Calculated properties

Crystal & Symmetry & Functional & Volume [Å³ per atom] \\
\hline
Sr4Pt2Cu & R-3m & DFT (r2SCAN) & 28.5 \\